Simulation summary

formula; space group; method; result
Ta4BTe8; Pbam; r2SCAN+rVV10; "interband ε2 (3 eV) 14; interband ε2 (5 eV) 8.6"
Sr2Mg5Ag4; Immm; r²SCAN; "interband ε2 (3 eV) 3.5; interband ε2 (5 eV) 2.6"
Ga4Rh2Sc3; C2/m; r²SCAN; "interband ε2 (3 eV) 14; interband ε2 (5 eV) 10"
simple cubic elemental bismuth; Pm-3m; r2SCAN+rVV10; "interband ε2 (0.5 eV) 15; interband ε2 (0.75 eV) 3.6; interband ε2 (1 eV) 1.5; interband ε2 (1.25 eV) 0.75; interband ε2 (1.5 eV) 0.43; interband ε2 (2 eV) 0.19"
RhNiFeTa; Pmmm; r²SCAN; "interband ε2 (3 eV) 29; interband ε2 (5 eV) 9.4"
CrV6Si; Amm2; r²SCAN; "interband ε2 (0.5 eV) 70; interband ε2 (0.75 eV) 62; interband ε2 (1 eV) 62; interband ε2 (1.25 eV) 46; interband ε2 (1.5 eV) 36; interband ε2 (2 eV) 24"
AlGa8Zn6; P-31m; r²SCAN; "interband ε2 (3 eV) 8.7; interband ε2 (5 eV) 1.8"
LaIr3Ga2; P6/mmm; r²SCAN; "interband ε2 (3 eV) 9.8; interband ε2 (5 eV) 6.4"